the reaction TiCl4(g) + 3 SiH3N(CH3)2(g) → TiSi(s) + 3 HN(CH3)2(g) + 2 SiCl2(g) + 3 H2(g) | optB88-vdW//rev-vdW-DF2 (remark: this method missed its lab check, putting depositions too far uphill) | reaction energy without zero-point or thermal corrections 3.88 eV | free energy change of the reaction at 200 °C, 1 bar of each gas 1.47 eV | free energy change of the reaction at 300 °C, 1 bar of each gas 0.97 eV | free energy change of the reaction at 400 °C, 1 bar of each gas 0.47 eV
cubic diamond (C), vacancy (VC), charge -2, spin 1, about C3v symmetry, nucleus: C with 4 C at 1.54 to 1.55 Å, 2.45 Å from the atom with the most spin, mean of 6 alike | PBEsol on HSE06 geometries (remark: not a gapped ground state in this method) | ¹³C isotropic hyperfine parameter a_iso 12.5 MHz | ¹³C anisotropic hyperfine parameter b (A∥ = a + 2b) 1.60 MHz | spin density integrated over the atom's Voronoi cell 0.025 electrons
monoclinic HfO2, Ag_i diffusion, path: the lowest for long-range travel within one plane, charge +2 | HSE (remark: a rival form or path lies close; the supercell may bias an open shell's anisotropy; not checked against measurements) | lowest principal value of the elastic dipole difference, saddle point minus orientation-averaged ground state (positive = expansive) -1.1 eV | intermediate principal value of the saddle-point elastic dipole tensor relative to the orientation-averaged ground state (positive = expansive) 12.8 eV | largest principal value of the saddle-point elastic dipole tensor relative to the orientationally averaged ground-state dipole tensor (positive for lattice expansion) 18.7 eV
bare aluminum (111) facet, etch step HF(g) → F (on 1 Al) + H (on 3 Al) (HF breaking its H-F bond), periodic surface cell, 1.10 nm² in area | rev-vdW-DF2//r2SCAN+rVV10 (remark: not checked against measurements) | activation barrier relative to the adsorbed state 0.24 eV | transition-state energy vs. reactants at infinite separation 0.09 eV | activation barrier in the reverse direction 1.29 eV
Ni3Pb2S2 (space group R-3m), r2SCAN structure | GGA-PBEsol | specific Sharvin conductance, (0001) plane 0.204 ×10¹⁵ S/m² | specific Sharvin conductance, (10-10) plane 0.190 ×10¹⁵ S/m² | specific Sharvin conductance, (11-20) plane 0.188 ×10¹⁵ S/m² | specific Sharvin conductance, (10-11) plane 0.194 ×10¹⁵ S/m²
α-quartz SiO2(0001) with 9.7 geminal silanols per nm², etch step (*O)2SiF2 + MeOH(g) → (*O)SiF2(OCH3) + *OH (MeOH breaking the Si-O back bond), 1.44 nm² cell | RPBE//r2SCAN+rVV10 (remark: not checked against measurements) | E_ads = E(surface + reactant) − E(surface) − E(reactant) -0.30 eV | energy of reaction (infinitely separated reactants to product) 0.47 eV
the Σ3 (11-1)/(-1-15)[1-10] asymmetric tilt grain boundary in CsCl-type RhAl | GGA-PBEsol (remark: not checked against measurements) | interfacial energy of the grain boundary 1.028 J/m²
H/Si(111) surface, H-covered everywhere but the reaction site, reaction Br* + H* → HBr(g) (recombinative desorption) at two neighbouring top atoms (Si-Br and Ge-H), slab model with a 1.15 nm² lateral cell | transition-state theory on rev-vdW-DF2//r2SCAN+rVV10 (remark: r2SCAN+rVV10 missed its lab check on barriers; a state with two lone dangling bonds may have a lower, spin-polarized form; the products lie above the transition state; the saddle may be that of another motion) | lg(k/s⁻¹) at 400 °C -3.7 | lg(k/s⁻¹) at 600 °C 0.4 | lg(k/s⁻¹) at 800 °C 3.0 | lg(k/s⁻¹) at 1000 °C 4.7
the gas-phase dissociative electron attachment e⁻ + SiF2(OH) → SiF(OH) + F⁻ | r2SCAN-D4//ωB97X-D3(BJ) (remark: not checked against measurements) | thermodynamic threshold (T = 0 K) 1.51 eV
one I atom filling a single Ir vacancy 2.3 Å beneath the Al/Ir-terminated (110) facet of IrAl | rev-vdW-DF2 | I height above the topmost atoms of the clean surface -1.74 Å | Δr(I) relative to the lattice site 0.60 Å | d_min(I–Ir) 2.67 Å | d_min(I–Al) 2.80 Å | AIM atomic charge q_I -0.35 e | maximum displacement of the host atoms 0.64 Å
gas-phase dissociative electron attachment e⁻ + GaMe(NH2)2 → GaMe(NH2) + NH2⁻ | B2GP-PLYP-D3(BJ)//ωB97X-D3(BJ) (remark: not checked against measurements) | thermodynamic threshold (T = 0 K) 3.23 eV
diamond cubic Si (space group Fd-3m, no. 227), substitutional C paired with the N interstitial (C_Si–N_i), C1-symmetric defect with net charge 0 | PBEsol at r2SCAN's lattice | ⟨d(N–Si)⟩ (defect N, 3 neighbors, 64-site cell, 1 k-point) 1.774 Å | ⟨d(C–Si)⟩ (defect C, 2 neighbors, 64-site cell, 1 k-point) 1.949 Å
WC (space group P-6m2), free-standing 2.98 nm thick (0001) film, 21 atomic layers, both faces W-terminated, 300 K, current along [1-100] | RPBE on rescaled r2SCAN geometries (remark: not checked against measurements) | ballistic conductance per unit width 12.1 G₀/nm | area-specific ballistic conductance G_bal/A 0.312 ×10¹⁵ S/m² | per-area ballistic conductance ratio (G/A)/(G/A)_bulk 1.14 | σ/σ_bulk in the constant relaxation time approximation with τ = τ_bulk 1.10
gas-phase reaction Al(CH3CH(CH2)CH3)2Br → AlH(CH3CH(CH2)CH3)Br + CH3C(CH2)CH3 | rev-vdW-DF2//PBE0-D3(BJ) (remark: the same calculation in ωB97M-V missed its lab check) | ΔH_rxn at 298 K 99.0 kJ mol⁻¹
amorphous multicomponent oxide with In, Ga and Zn cations in a mole ratio of 2:2:1, O atom (bonded to 2 In and 1 Ga; 3.72 Å from the defect) at interstitial H (charge -1; as a hydroxyl; nearest metals In at 2.6 Å, In at 2.6 Å, In at 2.7 Å, Ga at 2.8 Å and In at 2.8 Å) | r²SCAN (remark: not checked against measurements; a learned potential made the glass; it may ionize in a larger cell; metals trap two of the electrons, and in HSE06 such forms are almost never as stable as charge +1; without the cell's charged background, about 0.2 eV higher per unit of positive charge; with the core hole its sign may differ) | O 1s XPS binding energy shift (initial-state approximation) referenced to the mean of all O sites in the defect-free film 0.25 eV | defect-induced initial-state shift in the O 1s binding energy of the same atom -0.03 eV
H interstitial in amorphous In-Ga-O (In:Ga = 1:2) | HSE06 (relaxed in HSE06) (remark: a learned potential made the glass; not checked against measurements; leaves out levels buried in the valence band; some of its traps are shallow in r2SCAN, and may ionise in a larger cell) | standard deviation over sites of the filled Kohn-Sham defect level (charge -1, as a hydroxyl beside two trapped electrons) 0.37 eV